Calculated properties

formula & space group & case & experiment & theory & result \\
\hline
MgZn3S2Se2 & Fmm2 & - & - & PBEsol & calculated energy band gap 1.78 eV \\
C54 TiGe$_2$(010) slab & Fddd, orthorhombic & 8.5 Å film & bulk TiGe2 (Fddd): band gap = 0 eV (metallic, no gap) & r2SCAN & calculated energy band gap 0.00 eV \\
rhombohedral GeSe(11$\bar{2}$0) slab & - & 9.8 Å film & - & PBEsol & average distance from each atom to its closest neighbor 2.520 Å; slab thickness between the outermost nuclei 7.663 Å; separation of the closest pair of atoms 2.428 Å \\
CoFe & - & film with its surfaces parallel to the (110) planes, about 10 Å thick, with Mo for the outermost Fe & - & r2SCAN & electronic density of states near the Fermi level (within about 0.2 eV) 0.618 states/eV per atom; spin polarization ratio near the Fermi energy 32.53 %; maximum local spin moment 3.068 μ_B \\